Computed values

the gas-phase ion-pair formation e⁻ + HfCp2Cl → HfCp2⁺ + Cl⁻ + e⁻; r2SCAN-D4//ωB97X-D3(BJ) (remark: not checked against measurements); thermochemical onset at 0 K: 7.24 eV
the gas-phase ion-pair formation e⁻ + CH2=NH → H2CN⁺ (rearranged) + H⁻ + e⁻, parent molecule: methanimine; r2SCAN-D4//ωB97X-D3(BJ) (remark: not checked against measurements); thermochemical onset at 0 K: 10.50 eV
gas-phase dissociative electron attachment e⁻ + SiF3(StBu) → SiF2(StBu) + F⁻; ωB97M-V//ωB97X-D3(BJ) (remark: not checked against measurements); thermochemical onset at 0 K: 3.56 eV
gas-phase dissociative ionization e⁻ + HNMe2 → NHMe + CH3⁺ + 2 e⁻, parent molecule: dimethylamine; PBE0-D3(BJ)//ωB97X-D3(BJ); thermochemical onset at 0 K: 13.32 eV
gas-phase reaction e + GaH2Br → GaHBr + H⁺ + 2e; B2GP-PLYP-D3(BJ)//ωB97X-D3(BJ) (remark: not checked against measurements); thermochemical onset at 0 K: 16.79 eV
electron-impact polar dissociation of Bi(SH) gas to SH⁻ + Bi⁺; PBE0-D3(BJ)//ωB97X-D3(BJ) (remark: not checked against measurements; an atom's spin-orbit lowering may be too small); thermochemical onset at 0 K: 7.52 eV
O-loss channel forming MoOCl(OH)⁻ in DEA to gaseous MoO2Cl(OH); r2SCAN-D4//ωB97X-D3(BJ) (remark: not checked against measurements); thermochemical onset at 0 K: 5.12 eV
gas-phase dissociative electron attachment e⁻ + SiMe(NH2)3 → Si(NH2)3 + CH3⁻; PBE0-D3(BJ)//ωB97X-D3(BJ) (remark: not checked against measurements); thermochemical onset at 0 K: 3.92 eV
the gas-phase dissociative ionization e⁻ + SrMe → Sr⁺ + CH3 + 2 e⁻; PBE0-D3(BJ)//ωB97X-D3(BJ) (remark: not checked against measurements); thermochemical onset at 0 K: 7.15 eV
gas-phase DI channel e⁻ + YOBr → 2e⁻ + YO⁺ + Br; CCSD(T)//ωB97X-D3(BJ) (remark: not checked against measurements); thermochemical onset at 0 K: 10.15 eV
gas-phase dissociative electron attachment e⁻ + WEtCl5 → WCl5 + C2H5⁻; B2GP-PLYP-D3(BJ)//ωB97X-D3(BJ) (remark: not checked against measurements); thermochemical onset at 0 K: 1.43 eV
e + Fe(CO)4(PH3) → CO + Fe(CO)3(PH3)+ + 2e (dissociative ionization, gas phase); r2SCAN-D4//ωB97X-D3(BJ) (remark: not checked against measurements; the double hybrid and the other functionals disagree; a ground state's spin is unsure); thermochemical onset at 0 K: 8.97 eV
e + AlCl3(CO) → CO + AlCl3+ + 2e (dissociative ionization, gas phase); B2GP-PLYP-D3(BJ)//ωB97X-D3(BJ) (remark: not checked against measurements); thermochemical onset at 0 K: 11.89 eV
the gas-phase dissociative ionization e⁻ + InBr3(thf) → InBr2(thf)⁺ + Br + 2 e⁻, thf: tetrahydrofuran; B2GP-PLYP-D3(BJ)//ωB97X-D3(BJ) (remark: not checked against measurements); thermochemical onset at 0 K: 9.99 eV
dissociative electron attachment to gas-phase Al(O2CH)2 yielding rearranged Al(O2CH)⁻ and O2CH; CCSD(T)//ωB97X-D3(BJ) (remark: not checked against measurements); thermochemical onset at 0 K: 3.87 eV
dissociative electron attachment to gas-phase Pt(PF3) giving Pt⁻ + PF3; ωB97M-V//ωB97X-D3(BJ) (remark: not checked against measurements; includes a large, rough spin-orbit shift); thermochemical onset at 0 K: 0.88 eV
gas-phase ion-pair formation e⁻ + ZnMeCl → ZnMe⁺ + Cl⁻ + e⁻; PBE0-D3(BJ)//ωB97X-D3(BJ) (remark: not checked against measurements); thermochemical onset at 0 K: 8.40 eV
the gas-phase dissociative electron attachment e⁻ + SiHF2Br → SiHF2 + Br⁻; ωB97M-V//ωB97X-D3(BJ) (remark: not checked against measurements); thermochemical onset at 0 K: 0.98 eV
gas-phase dissociative ionization e⁻ + ZnMe(NEt2) → Zn(NEt2)⁺ + CH3 + 2 e⁻; r2SCAN-D4//ωB97X-D3(BJ) (remark: not checked against measurements); thermochemical onset at 0 K: 10.03 eV
F-loss channel forming NbF3⁻ in DEA to gaseous NbF4; r2SCAN-D4//ωB97X-D3(BJ) (remark: not checked against measurements; a ground state's spin is unsure); thermochemical onset at 0 K: 4.92 eV
dissociative electron ionisation of an isolated CdF molecule into Cd⁺, neutral F and 2 outgoing electrons; ωB97M-V//ωB97X-D3(BJ) (remark: not checked against measurements); thermochemical onset at 0 K: 11.39 eV
gas-phase dissociative electron attachment e⁻ + MoMe(CO) → Mo(CO) + CH3⁻; PBE0-D3(BJ)//ωB97X-D3(BJ) (remark: not checked against measurements); thermochemical onset at 0 K: 2.61 eV
electron-impact ion-pair formation from gas-phase PbI3 giving rearranged PbI2⁺ and I⁻; r2SCAN-D4//ωB97X-D3(BJ) (remark: not checked against measurements); thermochemical onset at 0 K: 6.29 eV
the gas-phase dissociative electron attachment e⁻ + RhH(OAc)2 → Rh(OAc)2⁻ + H; r2SCAN-D4//ωB97X-D3(BJ) (remark: not checked against measurements); thermochemical onset at 0 K: 1.20 eV